DFT results

formula & symmetry & case & theory & remark & result \\
\hline
A-type lanthanum oxide & - & Ge-on-La substitution, overall spin moment 0 μB when the defect charge is -1, 1 μB when it is -2 & HISS & one charge is never the lowest (negative U); one vibration describes it poorly; from an extrapolated curve; such values missed their lab check & Huang Rhys factor (charge -2, from the geometry of charge -1) 95 \\
low quartz (silica) & - & Zr-vacancy pair (Zr_{Si}–V_{O}), net magnetization 0 μB (q = +2), 1 μB (q = +1), metastable geometry for q = +1 & HSE & it has rearranged away from the named sites; one charge is never the lowest (negative U); an unsure charge correction; one vibration describes it poorly; such values missed their lab check & Huang Rhys factor (charge +2, from the geometry of charge +1) 40; effective phonon energy (charge +2, along the +2/+1 configuration coordinate) 25 meV; Huang Rhys factor (charge +1, from the geometry of charge +2) 67; effective phonon energy (charge +1, along the +2/+1 configuration coordinate) 24 meV; emission width at 0 K (hole capture at charge +1) 0.48 eV \\
ordered Hf0.5Zr0.5O2 & Pc & W-H pair (W_{Hf}–H_{i}), net magnetization 1 μB (q = 0), 2 μB (q = -1), metastable geometry for q = -1 & HISS & one vibration describes it poorly; such values missed their lab check & Huang Rhys factor (charge 0, from the geometry of charge -1) 41; effective phonon energy (charge 0, along the 0/-1 configuration coordinate) 36 meV; Huang Rhys factor (charge -1, from the geometry of charge 0) 65; effective phonon energy (charge -1, along the 0/-1 configuration coordinate) 24 meV \\
IGZO & P2/m & F-F pair (F_{i}–F_{i}), cation-ordered structure, total magnetic moment 0 μB for q = 0 and 1 μB for q = -1, metastable configuration at q = 0 & DD-r²SCAN & a lower electronic state was found; it has rearranged away from the named sites; one charge is never the lowest (negative U); one vibration describes it poorly; such values missed their lab check & Huang Rhys factor (charge 0, from the geometry of charge -1) 78; effective phonon energy (charge 0, along the 0/-1 configuration coordinate) 31 meV; effective phonon energy (charge -1, along the 0/-1 configuration coordinate) 51 meV \\
zinc-blende ZnSe & F-43m & As-on-Se substitution, overall spin moment 0 μB when the defect charge is +1, 1 μB when it is 0 & HSE & one vibration describes it poorly; from an extrapolated curve; such values missed their lab check & Huang Rhys factor (charge +1, from the geometry of charge 0) 24 \\
β-gallium oxide & C2/m & S-on-O substitution, on O bonded to 3 Ga at 1.91 Å on average, magnetization 0 μB per cell at charge +4 and 1 μB per cell at charge +3, not the lowest-energy form at charge +4 & DD-r²SCAN & it has rearranged away from the named sites; the same atoms are lower as another defect; a lower electronic state was found; one charge is never the lowest (negative U); one vibration describes it poorly; from an extrapolated curve; such values missed their lab check & Huang Rhys factor (charge +3, from the geometry of charge +4) 84 \\
α-quartz germanium dioxide & P3_121 & F-on-O substitution, overall spin moment 0 μB when the defect charge is +1, 1 μB when it is 0 & DD-r²SCAN & one charge is never the lowest (negative U); one vibration describes it poorly; from an extrapolated curve; such values missed their lab check & Huang Rhys factor (charge 0, from the geometry of charge +1) 96 \\
diamond-cubic germanium & - & As-Bi pair (As_{Ge}–Bi_{Ge}), overall spin moment 1 μB when the defect charge is +1, 0 μB when it is 0 & HSE & one charge is never the lowest (negative U); it has rearranged away from the named sites; one vibration describes it poorly; from an extrapolated curve; such values missed their lab check & Huang Rhys factor (charge +1, from the geometry of charge 0) 57; Huang Rhys factor (charge 0, from the geometry of charge +1) 53 \\